Calculated properties

Within r²SCAN, the 90° 1/3⟨1-100⟩ partial dislocation on the basal plane in InN (P63mc) (dislocation with 1/3⟨1-100⟩ Burgers vector on the (0001) slip plane, line parallel to ⟨11-20⟩, core configuration of lowest energy found, periodic dipoles with 12 Å between cores) (remark: not checked against measurements) is found to have a prelogarithmic energy factor of 0.177 eV/Å and an excess volume per unit length, mean of the In and N cores of 0.0 Å³/Å.